{"compound": "YNiAuZn", "space_group": "R3m", "system": "+0.75% equibiaxial strain in (0001)", "method": "hybrid DFT (HSE06)", "density of states within about 0.2 eV of the Fermi level [states/eV per atom]": 0.459, "mean Fermi velocity [10⁵ m/s]": 6.603, "energy relative to the unstrained cell [meV/atom]": 1.027, "mean in-plane stress, positive in tension [GPa]": 1.128}
{"compound": "Hf2Pd3Ag", "space_group": "P4mm", "system": "+1% uniaxial strain along [001]", "method": "hybrid DFT (HSE06)", "density of states within about 0.2 eV of the Fermi level [states/eV per atom]": 0.277, "energy relative to the unstrained cell [meV/atom]": 1.059, "uniaxial stress, positive in tension [GPa]": 1.814}
{"compound": "Pt2ZnGa2", "space_group": "P-3m1", "method": "hybrid DFT (HSE06)", "density of states within about 0.2 eV of the Fermi level [states/eV per atom]": 0.232, "shear modulus (Hill average) [GPa]": 50.25, "Young's modulus (Hill average) [GPa]": 135.5, "elastic constant C11 [GPa]": 202.5, "elastic constant C12 [GPa]": 96.87, "elastic constant C13 [GPa]": 125.6}
{"compound": "dititanium carbide (Ti2C)", "space_group": "P-3m1", "method": "OFR2", "density of states within about 0.2 eV of the Fermi level [states/eV per atom]": 0.755, "mean Fermi velocity [10⁵ m/s]": 2.521}
{"compound": "MgB", "space_group": "R-3m", "method": "hybrid DFT (HSE06)", "density of states within about 0.2 eV of the Fermi level [states/eV per atom]": 0.147}
{"compound": "SrMgAg2", "space_group": "R-3m", "method": "BLYP", "density of states within about 0.2 eV of the Fermi level [states/eV per atom]": 0.471, "mean Fermi velocity [10⁵ m/s]": 7.454}
{"compound": "chromium monocarbide (CrC)", "space_group": "Fm-3m", "system": "+1.6% equibiaxial strain in (110), other strain components zero", "method": "WC", "density of states within about 0.2 eV of the Fermi level [states/eV per atom]": 0.954, "mean Fermi velocity [10⁵ m/s]": 2.387, "spin polarisation near the Fermi level [%]": 55.97, "largest spin moment on one atom [μB]": 1.571}
{"compound": "MgScInAl", "space_group": "Pmmm", "method": "DFT (r2SCAN)", "density of states within about 0.2 eV of the Fermi level [states/eV per atom]": 0.307, "mean Fermi velocity [10⁵ m/s]": 7.602, "Drude plasma energy (mean over directions) [eV]": 5.028, "resistivity times mean free path, ρλ (mean over directions) [10⁻¹⁶ Ω m²]": 16.29}
{"compound": "NbPd2Al", "space_group": "P4/mmm", "system": "at a pressure of 4 GPa", "method": "hybrid DFT (HSE06)", "density of states within about 0.2 eV of the Fermi level [states/eV per atom]": 0.476, "mean Fermi velocity [10⁵ m/s]": 5.682}
{"compound": "Ca2RhSi", "space_group": "Amm2", "method": "OFR2", "density of states within about 0.2 eV of the Fermi level [states/eV per atom]": 0.514, "mean Fermi velocity [10⁵ m/s]": 3.990}
{"compound": "IrPdCuGa", "space_group": "F-43m", "system": "+1% equibiaxial strain in (001)", "method": "rSCAN", "density of states within about 0.2 eV of the Fermi level [states/eV per atom]": 0.329, "mean Fermi velocity [10⁵ m/s]": 5.993, "energy relative to the unstrained cell [meV/atom]": 1.628, "mean in-plane stress, positive in tension [GPa]": 2.004}
{"compound": "Zr2SnN", "space_group": "R3m", "method": "DFT (r2SCAN)", "density of states within about 0.2 eV of the Fermi level [states/eV per atom]": 0.370, "mean Fermi velocity [10⁵ m/s]": 6.483, "Drude plasma energy (mean over directions) [eV]": 5.073, "Drude plasma energy (in the basal plane) [eV]": 5.812, "Drude plasma energy (along c) [eV]": 3.108, "resistivity times mean free path, ρλ (mean over directions) [10⁻¹⁶ Ω m²]": 13.71}